Calculated properties

Calculations on LiNbO₃ [#161] (LiNbO₃-type, equibiaxial tensile strain in the (112̄0) plane, relaxed along the plane normal) with r²SCAN yield a biaxial modulus (at small strain) of 255 GPa.
Calculations on TiAl [#123] (L1₀, in-plane biaxial tension on (001) with ε_xx = ε_yy and σ_zz = 0, z normal to the plane) with r²SCAN yield a biaxial modulus (at small strain) of 195 GPa.